{"compound": "Fe2SbO6", "space_group": "P42/mnm", "method": "r2SCAN+U", "density [g/cm³]": 5.64, "energy above the convex hull of competing phases [meV atom⁻¹]": 75}
{"compound": "LiBeBO3", "space_group": "P21", "method": "r²SCAN", "density [g/cm³]": 2.91, "energy above the convex hull of competing phases [meV atom⁻¹]": -2, "cohesive energy [eV/atom]": 6.05}
{"compound": "V2Mo2O11", "space_group": "#2", "method": "r2SCAN+rVV10", "density [g/cm³]": 3.94, "energy above the convex hull of competing phases [meV atom⁻¹]": 27, "cohesive energy [eV/atom]": 5.80}
{"compound": "Y3Mn5Ni10", "space_group": "#183", "method": "r2SCAN+rVV10", "density [g/cm³]": 7.29, "energy above the convex hull of competing phases [meV atom⁻¹]": 128, "cohesive energy [eV/atom]": 4.61, "D(EF) [per eV per atom]": 0.71}